{"compound": "Zr2WMoN4", "space_group": "Cm", "method": "PET-OMAD-S (machine-learned potential)", "V/N [Å^3/atom]": 10.9}
{"compound": "ordered Sn0.5Ge0.5", "space_group": "P2/c", "method": "PBEsol", "V/N [Å^3/atom]": 23.9}
{"compound": "TiSn", "space_group": "P-3m1", "method": "PBE", "V/N [Å^3/atom]": 24.4}
{"compound": "LaYCo4Au4As4", "space_group": "Pm", "method": "PBEsol", "V/N [Å^3/atom]": 16.7}